First-principles data

Within r²SCAN, a disordered solid solution of ZnₓMg₁₋ₓGeAs₂ (x = 0.75) in I4̄2d is found to have a formation enthalpy of -0.26 eV atom⁻¹.
GeS2 in I-42d was studied in r²SCAN, where its formation enthalpy equals -0.40 eV atom⁻¹. Experiment gives GeS2 (phase not stated) a formation enthalpy of -125.4 kJ/mol (298 K).
Within r2SCAN+rVV10, intermetallic Sr₃Ir in Cmcm is found to have a formation enthalpy of -0.14 eV atom⁻¹.
vanadium oxide (V₇O₁₃) in P1̄ was studied in r²SCAN, where its formation enthalpy equals -2.66 eV atom⁻¹. When it is measured, the formation enthalpy is -4811.5 kJ/mol (298 K).